Calculated properties

At the r2SCAN meta-GGA level, am-Ni55W45 (spin polarization off, neighbour list from summed covalent radii with a 0.45 Å margin) (remark: a learned potential made the glass) shows a mean Ni-Ni distance of 2.51 Å, a mean Ni-W distance of 2.67 Å and a mean W-W distance of 2.93 Å. According to r2SCAN meta-GGA, am-Ni50Ta50 (spin polarization off, neighbour list from summed covalent radii with a 0.45 Å margin) (remark: a learned potential made the glass) has a mean Ni-Ni distance of 2.53 Å, a mean Ni-Ta distance of 2.71 Å and a mean Ta-Ta distance of 3.10 Å.